{"compound": "monoclinic hafnium oxide", "space_group": "No. 14", "system": "Hfᵢ defect, charge +1, spin 1/2, about C1 symmetry, nucleus: O with 4 Hf at 2.11 to 2.23 Å, 2.14 Å from the atom with the most spin", "method": "r²SCAN on HSE06 geometries", "remark": "in a test radical the isotropic part was over 25% off the all-electron value", "¹⁷O Fermi contact term [MHz]": -4.08, "¹⁷O dipolar hyperfine coupling T (A∥ = a_iso + 2T) [MHz]": -4.43}
{"compound": "alpha-alumina", "space_group": "No. 167", "system": "V(Al) defect, charge +2, spin 3/2, about C1 symmetry, nucleus: O with 3 Al at 1.87 to 1.93 Å, with the most spin, mean of 2 alike", "method": "HSE06", "remark": "a lower, rearranged state exists; the state is in doubt", "¹⁷O Fermi contact term [MHz]": -16.8, "¹⁷O dipolar hyperfine coupling T (A∥ = a_iso + 2T) [MHz]": -40.9, "¹⁷O quadrupole coupling constant [MHz]": -13.2, "quadrupolar asymmetry parameter η_Q": 0.21, "net spin within the atom's Voronoi cell [electrons]": 0.791, "atomic s spin population ρ_s (PAW sphere) [electrons]": 0.012}
{"compound": "alpha-quartz silica", "space_group": "No. 154", "system": "V(O)-Hf(Si), charge -1, spin 1/2, about C1 symmetry, nucleus: O with 1 Si at 1.58 Å and 1 Hf at 1.97 Å, 1.97 Å from the atom with the most spin", "method": "PBEsol on HSE06 geometries", "remark": "a lower, rearranged state exists", "¹⁷O Fermi contact term [MHz]": 1.16, "¹⁷O dipolar hyperfine coupling T (A∥ = a_iso + 2T) [MHz]": -4.20, "¹⁷O quadrupole coupling constant [MHz]": -2.26, "net spin within the atom's Voronoi cell [electrons]": 0.048}